Calculated properties

An atomically thin sheet of ScHCl (R-3m, rhombohedral) (1 layer) was studied in N12, where its theoretical band gap equals 0.00 eV.